Task: estimate the HSE06 result for Mg6TiO8 (Fm-3m) (+1.5% uniaxial strain along [001], other dimensions held).
Answer: lowest ω_opt(Γ) (< 0 if imaginary) 182.0 cm^-1

Task: estimate the rev-vdW-DF2 result for the V-Pd compound V3Pd2 (I4/mmm).
Answer: density of states N(E) averaged over approximately EF ± 0.4 eV 0.911 states/eV per atom

Task: estimate the PET-OMAD-S (machine-learned potential) result for NiCu3Ag2 (P-3m1).
Answer: mean atomic volume 13.1 Å3/atom

Q: What does LDA give for the zirconium titanium silicide ZrTiSi2 (P21/m)?
A: The density of states N(E) averaged over approximately EF ± 0.2 eV is 0.314 states/eV per atom.

Q: What does PBEsol give for GeO8Si3 (Pmmm)?
A: The compression modulus is 278 GPa.

Task: estimate the r2SCAN+SOC result for the radium gallium hydride RaGa2H6 (R3m) (remark: doubtful).
Answer: mh* (harmonic average over directions) 1.312 m_0

Q: What does PBEsol give for the aluminum gallium nitride AlGa2N3 (Imm2)?
A: The mean atomic volume is 11.1 Å3/atom.

Task: estimate the r2SCAN result for ZrAlC (P4/nmm).
Answer: density of states N(E) averaged over approximately EF ± 0.2 eV 0.311 states/eV per atom, free-carrier plasma energy averaged over all directions 6.167 eV, free-carrier plasma energy in the ab plane 6.562 eV, Drude plasma energy ħω_p along the c axis 5.290 eV, direction-averaged resistivity scaling figure of merit (ρ0λ) 11.02 10⁻¹⁶ Ω m² and ρλ perpendicular to the c-axis 9.854 10⁻¹⁶ Ω m²

Task: estimate the r2SCAN+D3(BJ) result for the yttrium niobium oxide YNbO4 (F-43m).
Answer: lowest ω_opt(Γ) (< 0 if imaginary) 36.87 cm^-1, average high-frequency dielectric constant 2.226, polarization-averaged long-wavelength refractive index 1.492 and birefringence Δn (ne − no) 0.000

Task: estimate the r2SCAN result for In5P4As (R3m).
Answer: electron effective mass 0.06 m_0

In the lab, unstrained O5V2 (Pmmn) shows an electronic permittivity of 4 and a refractive index of 2.42.
Task: estimate the r2SCAN+D3(BJ) result for shcherbinaite (O5V2) (-1.5% biaxial strain in the (100) plane).
Answer: lowest ω_opt(Γ) (< 0 if imaginary) 59.95 cm^-1, average high-frequency dielectric constant 5.284 and polarization-averaged long-wavelength refractive index 2.299

Q: What does HSE06 give for AuBa2FO2 (R-3m)?
A: The formation enthalpy is -2.38 eV per atom.

Q: What does vdW-DF3-opt1 give for NOP (Cc) (+3% biaxial strain in the (001) plane)?
A: The computed Eg (direct) is 5.438 eV.

Q: What does r2SCAN give for Rb7LiO4 (P-43m)?
A: The mh* (harmonic average over directions) is 3.352 m_0.

Task: estimate the rVV10 result for NbSi2 (Cmcm) (+2.4% biaxial strain in the (001) plane, other dimensions held).
Answer: density of states N(E) averaged over approximately EF ± 0.2 eV 0.460 states/eV per atom, energy difference ΔE with respect to the unstrained lattice 16.90 meV/atom and average of the two in-plane principal stresses (tension taken as positive) 6.908 GPa

Q: What does PBEsol give for Ti4SnC2Se (P-6m2)?
A: The room-temperature resistivity is 24.3 uOhm cm.